First-principles data

Q: What does r2SCAN on HSE06 geometries give for the Au_Si defect in 3C-CSi (3C polytype, charge +2, spin 1/2, about C3v symmetry, nucleus: C with 3 Si at 1.88 Å and 1 Au at 2.10 Å, with the most spin)?
A: The net spin on the atom (in its Voronoi cell) is 0.346 electrons.

Q: What does DD-PBE0 on HSE06 geometries give for La on Hf's site next to Y on Hf's site in HfO2 in Pca21 (charge -1, spin 1/2, about C1 symmetry, nucleus: Hf with 7 O at 2.04 to 2.23 Å, 3.02 Å from the atom with the most spin) (remark: this charge is never the stable one; the electron may be partly the host's own)?
A: The net spin on the atom (in its Voronoi cell) is -0.005 electrons.